crystal	symmetry	system	theory	remark	result
alpha-quartz SiO$_2$	#154	Au$_\text{i}$	r²SCAN	-	d$_{NN}$(Au–O) at q = +1 2.08 angstrom; d$_{NN}$(Au–Si) at q = -1 2.33 angstrom
tetragonal HfO$_2$	-	Au$_\text{Hf}$	DD-RSH-CAM	this charge state isn't settled	d$_{NN}$(Au–O) at q = -3 2.41 angstrom; off-center distance of the Au dopant, charge state -3 0.02 angstrom